Calculated properties

ZnSnSe2 (P3m1) by PET-MAD-S 1.6+D3(BJ) (machine-learned potential) => lowest optical phonon at the zone centre (negative if imaginary) 17.89 cm⁻¹
C10H14N4NiO10 (P-1) by rVV10 (remark: doubtful) => mean electron effective mass 6.13 electron masses